DFT results

When Sn substituting for In (site 7 of 7) in In7AsSb6 (space group Cm) (1 in 21) is calculated with hybrid DFT (HSE06) (remark: doubtful: it includes the strain energy of another functional's geometry), the substitution energy is 0.94 eV.